First-principles data

[OFR2] AlB2 (aluminum diboride) [P6/mmm], Ga substituting for B, 1 in 48: substitution energy = 3.10 eV
[HSE06] ordered GeS0.5Te0.5 [P2_1/m], (010) slab, 8.0 Å film: ionization energy = 5.05 eV